Simulation summary

With GGA-PBEsol, we obtain for VSn [P6/mmm, no. 191] (-1% biaxial strain in the (10-10) plane) a calculated band gap of 0.00 eV.

Calculations on Rb2Li2ZrS4 [C222, no. 21] with HSE yield a calculated band gap of 4.02 eV.